r2SCAN meta-GGA gives CdAcSi in Imma an ε′(633 nm) of 3.3 and an imaginary part of the dielectric function at 633 nm of 20. r2SCAN meta-GGA gives Pd2Ca2Sr in C2/c an ε′(633 nm) of -6.1 and an imaginary part of the dielectric function at 633 nm of 8.2. r2SCAN meta-GGA predicts that Ga8Zn3 in Pm-3m has an ε′(633 nm) of -36 and an imaginary part of the dielectric function at 633 nm of 25. r2SCAN meta-GGA predicts that Zn3Au4Ca2 in Cmce has an ε′(633 nm) of -16 and an imaginary part of the dielectric function at 633 nm of 14.